| formula | system | method | largest Cl-B-O angle [degrees] |
|---|---|---|---|
| gaseous BCl3(thf)⁺ | doublet, cation of: trichloro(tetrahydrofuran)boron | ωB97X-D3(BJ) | 114 |
| gaseous BCl3(OH2)⁺ | doublet, cation of: aquatrichloroboron | ωB97X-D3(BJ) | 110 |